Calculated properties

Compound & Symmetry & Case & Functional & Surface energy σ [J m⁻²] \\
\hline
CaGeF6 & R-3 & (01-12) surface, ending in F over 2 F & DFT (r2SCAN) & 0.38 \\
ilmenite silver antimonate & - & (0001)-oriented surface, terminated by Ag over 3 O & DFT (r2SCAN) & 0.31 \\
Laves phase U2Fe3Ge & - & (10-10)-oriented surface, terminated by a half layer of Ge over 2 Fe & DFT (r2SCAN) & 1.83 \\
Ba4Zr3O10 & I4/mmm & (100) surface, ending in Ba4Zr3O10 over Ba4Zr3O10 & DFT (r2SCAN) & 1.08 \\
Sr2La2Cr3MoO12 & C2/m & (001)-oriented surface, terminated by a half layer of Cr over O & r2SCAN+U & 2.09 \\
Na2O2·8H2O & C2/c & (10-1)-oriented surface, terminated by 2 H over H & r2SCAN+rVV10 & 0.30 \\
B4 magnesium selenide & - & (11-20)-oriented surface, terminated by MgSe over MgSe & r2SCAN+rVV10 & 0.60 \\
La2NiIrO6 & P21/c & (11-3)-oriented surface, terminated by O over 3 O & DFT (r2SCAN) & 1.38 \\
lanthanum pentaphosphide & P21/m & (011)-oriented surface, terminated by P over P, P and P & DFT (r2SCAN) & 0.65 \\
Ag2GeTe3 & Cc & (010) surface, ending in Te over GeTe & r2SCAN+rVV10 & 0.39 \\
Heusler TmAu2In & Fm-3m & (110)-oriented surface, terminated by TmAu2In over TmAu2In & DFT (r2SCAN) & 1.06 \\
SrSc2O4 & Pnma & (100) surface, ending in Sr over O & DFT (r2SCAN) & 1.36 \\